First-principles data

ordered SnSi1.5Ge0.5C2 [No. 8] | SevenNet-l3i5 (machine-learned potential) | elastic constant C44 65.01 GPa | Poisson's ratio (Hill average) 0.295 | Vickers hardness (empirical estimate) 10.17 GPa | longitudinal speed of sound in a polycrystal 6.798 km/s | transverse speed of sound in a polycrystal 3.664 km/s | elastic Debye temperature 497.7 K
BiSbSeTe2 [No. 160] | PBE+D3(BJ) | elastic constant C44 31.69 GPa
Mg2Zn5S6Se [No. 160] | SevenNet-l3i5 (machine-learned potential) | elastic constant C44 20.08 GPa
Ca3Mg3Gd2 [R-3m] | PET-OMat-S (machine-learned potential) | elastic constant C44 8.00 GPa